1. hydroxylated β-Ga$_{2}$O$_{3}$(010) (5.8 terminal OH/nm², 5.8 bridging OH/nm²), Ti atom (in C9H21O3Ti; bonded to 3 O, and to 3 O of the surface) of the adsorbed product of the step O-H* + Ti(OiPr)4 → O-Ti(OiPr)3* + iPrOH, surface coverage 0.73 nm⁻²: r²SCAN ΔSCF on r²SCAN+rVV10 geometries (remark: its lab check passed, but had no case like this; its calibration, in a metal, may not carry over; the product may have lower forms; less sure for a transition metal in a compound) core-level Ti 2p3/2 binding energy (from the vacuum level of the adsorbate-free surface, calibrated to one measured line) 462.95 eV
2. TiN(111), with a full layer of NH in the places of the next N, surface Ti atom (bonded to 3 N, and to O of the adsorbate; 0.7 Å above the adsorbate-free surface's top heavy atom) beside adsorbed atomic O, coverage 1.08 per nm²: RPBE ΔSCF on r²SCAN+rVV10 geometries (remark: its lab check passed, but had no case like this; an idealized termination; its calibration, in a metal, may not carry over; a bond of the surface opens) core-level Ti 2p3/2 binding energy (from the Fermi level, calibrated to one measured line) 455.06 eV
3. pristine (001) facet of C54-type TiSi$_{2}$, Ti atom (in C6H18N3Ti; bonded to 3 N and H, and to 2 Si of the surface) of reacted TiCp(NMe2)3 (split into C6H18N3Ti (on Si and Ti) and C5H5 (on Ti)), surface coverage 0.64 nm⁻²: r²SCAN ΔSCF on r²SCAN+rVV10 geometries (remark: its lab check passed, but had no case like this; the thin slab distorts; the surface is metastable, as it has a lower form; its calibration, in a metal, may not carry over; other products may be lower; less sure for a transition metal in a compound) core-level Ti 2p3/2 binding energy (from the Fermi level, calibrated to one measured line) 454.50 eV
4. bare Ti(0001), surface Ti atom (bonded to 9 Ti, and to 2 Cl of the adsorbate; 0.1 Å above the adsorbate-free surface's top heavy atom; one of 2 alike) beside the adsorbed product of the step MoCl5 → MoCl4* + Cl*, coverage 0.84 per nm²: PBEsol ΔSCF on r²SCAN+rVV10 geometries (remark: its lab check passed, but had no case like this; the product may have lower forms) core-level Ti 2p3/2 binding energy (from the Fermi level, calibrated to one measured line) 453.86 eV, core-level Ti 2p3/2 binding-energy shift (relative to the substrate's own line) 0.13 eV
5. bare anatase TiO2(101), surface Ti atom (bonded to 5 O, and to Cl of the adsorbate; 0.7 Å below the adsorbate-free surface's top heavy atom; one of 2 alike) beside intact adsorbed TaCl5, coverage 0.86 per nm²: HSE06 ΔSCF on r²SCAN+rVV10 geometries (remark: its lab check passed, but had no case like this; its calibration, in a metal, may not carry over; less sure, as electrons probably drifted into a level that the hole pulls down; less sure for a transition metal in a compound) core-level Ti 2p3/2 binding energy (from the vacuum level of the adsorbate-free surface, calibrated to one measured line) 463.57 eV
6. amorphous Ta$_{2}$O$_{5}$ sandwiched between TiN(001) electrodes with 5.2 additional O atoms/nm², Ti atom (bonded to 6 N at 1.77 to 2.42 Å; bonded to the added N; 0.3 Å outside the electrode's outer plane) at N on O's site (2.0 Å into the amorphous Ta2O5 from the electrode's outer plane) in a stack: LAK ΔSCF on r²SCAN geometries (remark: atoms' shifts narrowly missed their lab check; one small model of the interface) core-level Ti 2p3/2 binding energy (from the Fermi level, calibrated to one measured line) 455.47 eV, core-level Ti 2p binding-energy shift (relative to the mean line inside the electrode without the defect) 0.55 eV
7. pristine monoclinic ZrO$_{2}$($\bar{1}$11), Ti atom (bonded to 4 N, and to 2 O of the surface) of intact adsorbed Ti(NMe2)4, surface coverage 0.75 nm⁻²: r²SCAN ΔSCF on r²SCAN+rVV10 geometries (remark: its lab check passed, but had no case like this; its calibration, in a metal, may not carry over; less sure for a transition metal in a compound) core-level Ti 2p3/2 binding energy (from the vacuum level of the adsorbate-free surface, calibrated to one measured line) 461.41 eV
8. clean AlN(10$\bar{1}$0) surface, Ti atom (in Cl3Ti; bonded to 3 Cl, and to 2 N of the surface) of the adsorbed product of the step TiCl4 → TiCl3* + Cl*, surface coverage 1.08 nm⁻²: PBEsol ΔSCF on r²SCAN+rVV10 geometries (remark: its lab check passed, but had no case like this; its calibration, in a metal, may not carry over; the product may have lower forms; less sure, as electrons probably drifted into a level that the hole pulls down; less sure for a transition metal in a compound) core-level Ti 2p3/2 binding energy (from the vacuum level of the adsorbate-free surface, calibrated to one measured line) 461.38 eV
9. amorphous Al$_{2}$O$_{3}$ sandwiched between TiN(001) electrodes with 5.2 additional O atoms/nm², Ti atom (bonded to 5 N at 2.05 to 2.16 Å; 2.2 Å from the defect's centre; 4.3 Å into the electrode from the electrode's other outer plane) at an N vacancy (4.3 Å into the electrode from the electrode's outer plane) in a stack: LAK ΔSCF on r²SCAN geometries (remark: atoms' shifts narrowly missed their lab check; one small model of the interface; the stack has a lower, rebuilt form) core-level Ti 2p3/2 binding energy (from the Fermi level, calibrated to one measured line) 454.64 eV, core-level Ti 2p binding-energy shift (relative to the mean line inside the electrode without the defect) -0.27 eV
10. adsorbate-free Co(0001), Ti atom (in C6H18N3Ti; bonded to 3 N, and to 2 Co of the surface) of the adsorbed product of the step Ti(NMe2)4 → Ti(NMe2)3* + NMe2*, surface coverage 1.19 nm⁻²: RPBE ΔSCF on r²SCAN+rVV10 geometries (remark: its lab check passed, but had no case like this; its calibration, in a metal, may not carry over; the product may have lower forms; less sure for a transition metal in a compound) core-level Ti 2p3/2 binding energy (from the Fermi level, calibrated to one measured line) 454.74 eV
11. non-crystalline HfO$_{2}$ confined between the (001) faces of two TiN electrodes, Ti atom (bonded to 5 N at 2.03 to 2.12 Å and 1 O at 2.21 Å; bonded to the added O; 4.2 Å into the electrode from the electrode's outer plane) at O on N's site (4.2 Å into the electrode from the electrode's outer plane) in a stack: PBEsol ΔSCF on r²SCAN geometries (remark: atoms' shifts narrowly missed their lab check; one small model of the interface; the stack has a lower, rebuilt form) core-level Ti 2p3/2 binding energy (from the Fermi level, calibrated to one measured line) 455.55 eV, core-level Ti 2p binding-energy shift (relative to the mean line inside the electrode without the defect) -0.06 eV, initial-state part of the Ti 2p shift (relative to the mean line inside the electrode without the defect) 0.03 eV, final-state (screening) part of the Ti 2p shift (relative to the mean line inside the electrode without the defect) -0.09 eV
12. non-crystalline HfO$_{2}$ confined between the (001) faces of two Ti$_{3}$AlC electrodes, Ti atom (bonded to 1 N at 2.01 Å, 1 O at 2.01 Å, 1 C at 2.08 Å and 2 Al at 2.89 to 3.11 Å; bonded to the added N; in the electrode's outer plane) at interstitial N (0.3 Å outside the electrode's outer plane) in a stack: LAK ΔSCF on r²SCAN geometries (remark: atoms' shifts narrowly missed their lab check; one small model of the interface; the stack's own moments are left out) core-level Ti 2p3/2 binding energy (from the Fermi level, calibrated to one measured line) 454.79 eV, core-level Ti 2p binding-energy shift (relative to the mean line inside the electrode without the defect) 0.62 eV
13. m-phase ZrO$_{2}$(010) film between TiN(001) contacts, Ti atom (bonded to 5 N at 2.08 to 2.14 Å and 1 O at 2.09 Å; bonded to the added O; 2.1 Å into the electrode from the electrode's outer plane) at O on N's site (in the electrode's outer plane) in a stack: LAK ΔSCF on r²SCAN geometries (remark: atoms' shifts narrowly missed their lab check; one small model of the interface; the stack has a lower, rebuilt form; the stack's own moments are left out) core-level Ti 2p3/2 binding energy (from the Fermi level, calibrated to one measured line) 454.94 eV, core-level Ti 2p binding-energy shift (relative to the mean line inside the electrode without the defect) -0.06 eV